Formula; Space group; System; Method; Computed band gap [eV]
La₂LuO₆Sc; P6̄m2, no. 187; -; HISS; 5.65
ordered In₀.₂Al₀.₈P₀.₄As₀.₆; Cm, no. 8; (0 1 0)-oriented surface, film 8.0 angstroms in thickness; HSE; 1.95